DFT results

When the (101) facet of TaCu (P4/nmm) (slab thickness = 10.4 Å) is calculated with HSE03 (remark: doubtful: it includes the strain energy of another functional's geometry), the surface energy is 2.36 J/m2.
When the (100) facet of lanthanum cobalt phosphide oxide (LaCoPO) (P4/nmm) (slab thickness = 5.8 Å) is calculated with PET-OMat-S (machine-learned potential), the surface energy is 1.04 J/m2.
We ran LDA on a (100) film of CoZnSn (about 10 Å thick (on the ordered crystal's own axes), with Cu for the outermost Co) and found that its density of states within about 0.2 eV of the Fermi level is 0.515 states/eV per atom.
We ran HSEsol on the (001) facet of KHSe3 (P-1) (slab thickness = 6.3 Å) and found that its electron affinity is 3.39 eV.